Calculated properties

At the HSE06 hybrid DFT level, a C-for-O substitution adjacent to a Zr-for-Hf substitution in monoclinic hafnium oxide (charge -1, spin 1/2, on the O site with 4 Hf at a mean 2.20 Å, about C1 symmetry, nucleus: Hf with 6 O at 2.08 to 2.24 Å and 1 C at 2.21 Å, 2.21 Å from the atom with the most spin) (remark: this charge is never the stable one; the isotropic part lacks core polarization) shows an isotropic component of the ¹⁷⁷Hf hyperfine tensor of -20.2 MHz and an axial part (A∥ − A<sub>iso</sub>)/2 of the ¹⁷⁷Hf hyperfine tensor of -0.71 MHz.
At the rev-vdW-DF2 level, an ordered monolayer of the thiol C6H6S (R-SH → RS* + H*, R = phenyl, H* on a surface anion) on pristine AlN(10-10) (4.32 molecules per nm², 2 per cell) (remark: this kind of calculation missed its lab check) shows an adlayer thickness from the outermost atom of the uncoated surface to that of the adsorbates, disregarding hydrogen of 5.7 Å.
At the r2SCAN+rVV10 level, the reaction O-H* + O-WCl5* → (O)2WCl4* + HCl (later ligand exchange; following O-H* + WCl6 → O-WCl5* + HCl; the grafted W is bonded to one O of the surface) on OH-covered a-SiO<sub>2</sub> with 4.1 OH nm⁻² (1.45 nm² cell) (remark: may be largely strain; one patch of a glass that a learned potential made) shows a W-O bond length of the newly formed bond in the product of 1.89 Å.
According to r2SCAN+rVV10, the reaction Ga-O + HF → Ga-F + H-O of one molecule with one Ga-O bond in amorphous Ga2O3 (at one 1.84 Å bond picked as typical, with the attacked Ga bonded to 5 O, and the leaving O to 3 Ga at angles of 99° and 129° to the bond, with the molecule beside it, before it reacts) (remark: a learned potential made the glass; other bonds change too) has a QTAIM charge of the attacked Ga center of 1.94 e, a leaving O Bader charge of -1.27 e, a Bader charge of the molecule-derived F of -0.82 e and a Bader effective charge of the H atom that undergoes transfer of 0.74 e.
According to binary-encounter-Bethe (BEB) theory on G0W0 levels//ωB97X-D3(BJ), gaseous ZrCl3(O2CH) (name: trichloro(formato)zirconium) (remark: not checked against measurements) has an electron collisional ionisation rate coefficient in a Maxwellian plasma with kT_e = 2 eV of 2.6e-16 m³/s, an electron collisional ionisation rate coefficient in a Maxwellian plasma with kT_e = 3 eV of 2.8e-15 m³/s, an electron collisional ionisation rate coefficient in a Maxwellian plasma with kT_e = 5 eV of 2.1e-14 m³/s and an electron collisional ionisation rate coefficient in a Maxwellian plasma with kT_e = 10 eV of 1.2e-13 m³/s.
According to HSE06+D3(BJ)//r2SCAN+rVV10, a 6-atom Pt cluster on β-Si<sub>3</sub>N<sub>4</sub>(10-10) with 4.5 NH<sub>2</sub> and 4.5 NH per nm² (unreacted with the surface) (remark: the same calculation in r2SCAN+rVV10 missed its lab check; an atom lies within the surface; a lower flat form between the capping groups may have been missed; rests on an intact structure that is metastable against reacting with the surface; the flat form isn't level) has an energy difference between heaped or upright and flat-lying structures (former minus latter) of 0.31 eV.
At the HSE06 on r2SCAN geometries level, a Zn atom (bonded to 4 O; 3.77 Å from the defect) at interstitial H (charge -1; as a hydroxyl; nearest metals Zn at 2.3 Å, Zn at 2.3 Å, Ga at 2.4 Å, Zn at 2.4 Å and Zn at 2.6 Å) in amorphous Ga-Zn mixed oxide with a molar Ga-to-Zn ratio of 1:5 (remark: such values missed their lab check; a learned potential made the glass; it may ionize in a larger cell; metals trap two of the electrons, and in HSE06 such forms are almost never as stable as charge +1; the sign means little, as η is near 1) shows an electric quadrupole interaction constant C_Q(⁶⁷Zn) of -23.2 MHz.
At the HSE06 on r2SCAN geometries level, interstitial sodium at the 30° Shockley partial with an zinc core in cubic zinc telluride (ZnTe) in F-43m (Burgers vector 1/6⟨112⟩, line along ⟨110⟩, glide plane (111), core structure: glide set, unreconstructed, one defect per 17.3 Å of line) (remark: the same calculation in r2SCAN missed its lab check in Si; the core shifts or is rebuilt, so it depends on the defects' spacing; includes the potential of a charged line, which depends on the cell) shows a defect–dislocation binding energy at E<sub>F</sub> = E<sub>V</sub> + 0.5 eV, positive for attraction of -0.08 eV and a defect–dislocation binding energy at E<sub>F</sub> = E<sub>V</sub> + 1.39 eV, positive for attraction of 0.71 eV.
According to HSE06 ΔSCF on r2SCAN geometries, a Mg-for-Hf substitution adjacent to a Ti-for-Hf substitution in HZO (HfZrO<sub>4</sub>) in Pc (polar orthorhombic phase, Hf and Zr in alternate (001) planes, charge -2, atom: Mg with 7 O at 2.05 to 2.52 Å, part of the defect) (remark: such values missed their lab check, which had only other elements; the frozen core may make Mg's shifts 10 to 20% too large) has a Mg 2p core-level binding energy shift relative to substitutional Mg on the Hf site in charge state -2 of 0.11 eV.
According to rev-vdW-DF2, the band of the O-H stretch of hydrogen-bonded OH bonded to two Al (the lower in wavenumber of 2 such; one mode per cell) at the reacting site before the step O-SiMe3* + AlMe3 → O-AlMe2* + SiMe4 (earlier: SiMe3(NMe2) binds at O-H and loses NMe2 as HNMe2) on surface-hydroxylated α-Al<sub>2</sub>O<sub>3</sub>(0001) with bridge-bonded OH at an areal density of 15.3 nm⁻² (1.4 nm² cell) has a d<sub>avg</sub> of the bonds involved in the stretching mode of 0.985 Å.
At the r2SCAN with semicore states level, an O atom (bonded to 3 Zn at 1.90 to 1.94 Å) in amorphous indium gallium zinc oxide with an atomic ratio of In:Ga:Zn = 1:1:4 (defect-free, quenched sample 5) (remark: such values missed their lab check; a learned potential made the glass) shows an oxygen-17 quadrupolar coupling C_Q of 3.64 MHz.
According to r2SCAN+rVV10, the reaction P(SiH3)3(g) + Cl* → P(SiH3)2* + SiH3Cl(g) (exchange with a surface group; the two bonds swap partners) at a surface Si atom on (001)-oriented silicon with a chemisorbed chlorine adlayer (2×1 reconstruction) (2.36 nm² cell) has a length of the newly formed P–Si bond in the product of 2.26 Å.
According to rev-vdW-DF2, atomic hydrogen adsorbed on molybdenum (321) with CO preadsorbed at 9.0 per nm² (1.11 nm² cell) (remark: the layer has a lower arrangement that the search missed; the search may have missed a lower arrangement of the layer) has a net Bader charge of the adsorbate of -0.41 e, a ΔΦ (after minus before adsorption) of -0.01 eV and a harmonic ν<sub>max</sub> of the adsorbate of 1217 1/cm.
At the HSE06 hybrid DFT level, a Ni-for-Si substitution in sinoite (disilicon dinitride oxide) (charge -2, spin 1, about C1 symmetry, nucleus: O with 1 Si at 1.57 Å and 1 Ni at 1.88 Å, 1.88 Å from the atom with the most spin) shows a ¹⁷O HFC principal value A<sub>ii</sub> (lowest in magnitude) of -11.0 MHz, a ¹⁷O HFC principal value A<sub>ii</sub> (second largest in magnitude) of -14.6 MHz, a principal component of A(¹⁷O) with the largest absolute value of -20.0 MHz and a core spin-polarisation contribution to A<sub>iso</sub>(¹⁷O) of 2.70 MHz.
According to r2SCAN+rVV10 on rev-vdW-DF2 geometries, an ordered monolayer of the thiol C6HF5S (R-SH → RS* + ½ H2, R = pentafluorophenyl) on Ir(111) (clean surface) (remark: not checked against measurements; a thicker slab probably binds a little more strongly; a small difference, which magnifies errors; at one density or more, a ring has leant over, and binds through its carbons) has a differential reaction energy per molecule from 2.62 to 3.14 molecules/nm² (negative = favorable) of -1.3 eV and a differential reaction energy per molecule from 3.14 to 3.93 molecules/nm² (negative = favorable) of -0.9 eV.
At the r2SCAN+rVV10 level, an S vacancy near the interface of amorphous Al2O3 on monolayer MoS2 (1.5 Å into the monolayer MoS2 from interface 1) (remark: one site in one model; shallow levels aren't counted; a broken-symmetry spin state) shows an energetically favoured charge state with the Fermi level at the valence-band maximum of single-layer MoS<sub>2</sub> of 0.00 e and a charge state with the lowest formation energy for E<sub>F</sub> at the CBM of ML MoS<sub>2</sub> of -1 e.